When a freestanding sheet of Sn3HfTe4S4 is calculated with DFT-PBEsol (remark: doubtful), the mixing energy relative to isostructural HfSn3S8 and HfSn3Te8 sheets is 5.130 meV atom⁻¹.

When the (100) surface of ZrO2 (P42/nmc) (9.1 Å film) is calculated with DFT-PBEsol, the calculated minimum vertical band gap is 3.022 eV. Measurements on ZrO2 (tetragonal, P42/nmc) find a smallest direct gap of 5.87 eV (film, nanostructure, 5 nm layers in Al2O3 nanolaminate, Al2O3 absorption subtracted, optical transmission and reflection).

When MnCaSi (100) (P4/nmm) (film thickness 9.8 Å) is calculated with SevenNet-0 (machine-learned potential), the surface energy σ is 0.94 J m-2.

We ran DFT-PBE on Al3Ir (111) (Pm-3m) (film thickness 13.3 Å) and found that its workfunction is 4.38 eV.